First-principles data

Calculations on Cd substituting for In in In (space group Im-3m) (1 in 32) with DFT (PBE) (remark: doubtful: it includes the strain energy of another functional's geometry) yield a substitutional energy of -0.03 eV.
With BLYP, we obtain for the point defect C<sub>Si</sub> (next to 3 Si and 1 Sn) in cubic SnSi<sub>7</sub> (space group No. 215) (1 in 28) (remark: doubtful: it includes the strain energy of another functional's geometry) a substitutional energy of 1.48 eV.